First-principles data

Calculations on GaAlSb2 (space group #8) with DFT (PBE) yield a CBM effective mass of 0.05 m0.
Calculations on InBNP (space group #25) with r2SCAN+rVV10 yield an electronic density of states near the Fermi level (within about 0.2 eV) of 0.217 states/eV per atom.
With rSCAN, we obtain for ZrRuN2 (space group R-3m) (at 10 GPa) a calculated VBM–CBM gap of 0.64 eV.
Calculations on Ti2Pt2SSe7 (space group #156) (under +5.4% shear between [1-100] and [11-20]) with PBE+D3(BJ) yield an average nearest-neighbor distance ⟨d_NN⟩ of 2.498 Å, a shortest bond length from S to its first coordination sphere of 2.433 Å and a maximum first-shell S–neighbour separation r_max of 2.470 Å.
With r2SCAN meta-GGA, we obtain for BaAg2SnS4 (space group #23) ((001) plane strained biaxially by +1%) a maximum first-shell S–neighbour separation r_max of 2.468 Å.
With HSE06@PBE, we obtain for cubic perovskite CsCdF3 (space group Pm-3m) (+3% biaxial strain in the (111) plane, other dimensions held) a calculated min. direct gap of 5.923 eV.
With DFT (PBEsol), we obtain for PbSnGe2 (space group #156) an electronic density of states near the Fermi level (within about 0.4 eV) of 0.154 states/eV per atom.
With rigid-ion Morse (force field), we obtain for BaSrZrSnO6 (space group #216) ((001) plane strained biaxially by +2.4%) an average volume per atom of 14.7 A^3/atom.
Calculations on InBPSb (space group #160) with DFT (PBEsol) yield a calculated min. direct gap of 0.631 eV.
Calculations on In2Ga3As5 (space group #160) with r2SCAN meta-GGA yield an average volume per atom of 25.1 A^3/atom.
With PBE+U, we obtain for Mg8GdNi4 (space group #139) an average volume per atom of 17.7 A^3/atom.
With PET-OMat-S (machine-learned potential), we obtain for Ti4AlGeC2 (space group #187) an average volume per atom of 13.7 A^3/atom.
Calculations on LaYAl2O6 (space group #164) with SevenNet-0 (machine-learned potential) (remark: without LO-TO splitting) yield a top zone-centre optical mode of 857 cm-1.
Calculations on TiTaNb2Co8 (space group R3m) (-1.5% biaxial strain in the (0001) plane) with r2SCAN meta-GGA yield a (0001) out-of-plane strain of 1.078 %.
Calculations on WTcO6 (space group #123) with LAK yield an electronic density of states near the Fermi level (within about 0.2 eV) of 0.205 states/eV per atom.
Calculations on Cs2RuCl6 (cesium hexachlororuthenate(IV)) (space group #225) (under uniaxial strain of +1.5% in the [001] direction) with DFT (PBE) yield a magnetic moment per atom of 0.22 μB per atom.
Calculations on NbTeF2 (space group P4/mmm) with DFT-LDA yield an electronic density of states near the Fermi level (within about 0.2 eV) of 0.527 states/eV per atom and a Fermi-surface average of v_F of 4.930 10⁵ m/s.
Calculations on TlMgLaMoO6 (space group #216) with PBE0@PBE yield a calculated VBM–CBM gap of 2.84 eV.
Calculations on Li2NiAlO4 (space group C2/m) (-1.5% biaxial strain in the (001) plane) with DFT (PBEsol) yield an a of 9.472 Å, a unit-cell parameter b of 2.798 Å, a lattice parameter c of 4.889 Å, a density ρ of 4.253 g/cc, an average nearest-neighbor distance ⟨d_NN⟩ of 1.944 Å and a shortest bond length from Al to its first coordination sphere of 1.896 Å.
Calculations on VCuI2F (space group #12) with HSE03 (remark: doubtful: differences from other cells or methods may come from unequal k-meshes, smearings or other settings) yield a max. atomic spin moment m_s of 2.115 Bohr magnetons.
Calculations on NbTi2W3N6 (space group P3m1) (at 7.5 GPa) with DFT (PBEsol) yield an average volume per atom of 9.7 A^3/atom.
Calculations on PtPdSi2 (space group #31) with r2SCAN meta-GGA yield an electronic density of states near the Fermi level (within about 0.2 eV) of 0.252 states/eV per atom.
Calculations on CdZnTe2 (space group #156) with PBE+D3 yield an average volume per atom of 31.3 A^3/atom.
Calculations on ferroelectric lithium niobate (space group #161) ((0001) plane strained biaxially by -3%) with DFT-LDA yield a strain energy per atom of 15.29 meV per atom and an avg. in-plane stress (+ = tension) of -7.934 GPa.
With DFT-LDA, we obtain for MnP-type nickel monosilicide ((001) plane strained biaxially by +1.6%) an electronic density of states near the Fermi level (within about 0.2 eV) of 0.255 states/eV per atom.
With DFT (PBE), we obtain for Sr3Fe2O5Cl2 (space group #139) (remark: doubtful: it includes the strain energy of another functional's geometry) an enthalpy of formation of -2.17 eV/atom.
Calculations on HfNbCr2Al2C2 (space group #156) with DFT-LDA yield an enthalpy of formation of -0.38 eV/atom.
With LDA+U, we obtain for Ba2Mn2OSe2F2 (space group I4/mmm) (spins ferromagnetic) a magnetic moment per atom of 1.11 μB per atom.
Experiment gives In2Te3 (F-43m) a formation enthalpy of -47 kcal/mol, or -0.408 eV/atom (298 K). Calculations on In2Te3 (indium(III) telluride) (space group #9) with vdW-DF-cx yield an enthalpy of formation of -0.27 eV/atom.
Calculations on a sheet of WNbS2Te2 with DFT (PBE) yield an electronic density of states near the Fermi level (within about 0.2 eV) of 0.602 states/eV per atom.
With PET-OMat-S (machine-learned potential), we obtain for C5Si (space group #156) ((0001) plane strained biaxially by +1.5%) an average volume per atom of 7.5 A^3/atom.
In the lab, unstrained SiC (phase not stated) shows an electron mass of 0.6 m_e. Calculations on 24R-silicon carbide (space group #160) (under uniaxial strain of +0.75% in the [11-20] direction) with GFN1-xTB (tight binding) (remark: doubtful) yield a CBM effective mass of 0.59 m0.